HISS gives Li at the Hf position in monoclinic HfO₂ (P2₁/c) (total magnetic moment 1 μB for q = -2 and 0 μB for q = -3) (remark: one charge is never the lowest (negative U); such barriers missed their lab check, and real ones can be far lower) a classical thermal barrier for electron capture from the 1D configuration-coordinate model, starting charge state -2 of 1.55 eV and a nonradiative electron capture barrier in the Marcus approximation, charge state -2 before capture of 1.37 eV.

binary-encounter-Bethe (BEB) theory on Hartree-Fock orbitals with an ωB97M-V threshold predicts that gaseous Si(SH)3 (name: tris(sulfanyl)silicon) (remark: not checked against measurements) has a peak electron-impact total ionization cross section (TICS) of 15.0 Å² and a position of the maximum in the electron ionisation cross-section of 60 eV.

ωB97X-D3(BJ) predicts that the gas-phase reaction HfCp2Cl2 + SiH3NHSiH3 → Hf(N(SiH3)2)Cp2Cl + HCl (second reactant: a molecular model of an imide bridge; surface modeled: silicon nitride) has a Hf–Cl bond distance (reacting bond, first reactant) of 2.41 Å, a Mayer bond order of the reacting Hf-Cl bond in the first reactant of 1.03, a q_Hirshfeld(Hf) in the first reactant of 0.51 e, a H–N interatomic distance for the bond undergoing reaction in the second reactant of 1.01 Å and a MBO(H–N) for the reacting bond in the second reactant of 0.91.

r2SCAN predicts that Ag at the Ga position in monoclinic Ga₂O₃ (at the Ga site with 6 O neighbors (average distance 2.00 Å), spin moment 2 μB in the 0 charge state and 1 μB in the -1 charge state) (remark: the host also self-traps holes; such energies were too low in their lab check) has an Eem for hole capture at q = -1 (vertical, if radiative) of 0.87 eV and an E_opt (vertical), hole photoionization to the valence band from charge 0 of 2.66 eV.